Simulation summary

Experimentally, BaSnO3 (Pm-3m) has a highest zone-centre phonon of 723 cm⁻¹ (cubic perovskite, single crystal, LO3 mode, flux-grown, far-IR spectroscopy). Within DFT (PBEsol), cubic BaSnO3 (remark: without LO-TO splitting) is found to have a highest zone-center phonon frequency of 617 cm⁻¹. Mg2CaBN3 (P6_3/mmc) (biaxially strained by -1.5% in the (0001) plane, cell otherwise fixed) was studied in MACE-MPA-0 (machine-learned potential) (remark: without LO-TO splitting), where its highest zone-center phonon frequency equals 1787 cm⁻¹. Au3Cu (Pm-3m) (-4.5% uniaxial strain along [111], other dimensions held) was studied in HSE06 hybrid DFT (remark: without LO-TO splitting), where its highest zone-center phonon frequency equals 181 cm⁻¹. Ni5Al3 (Cmmm) (+2% biaxial strain in the (100) plane, other dimensions held) was studied in HSE06 hybrid DFT (remark: without LO-TO splitting), where its highest zone-center phonon frequency equals 381 cm⁻¹.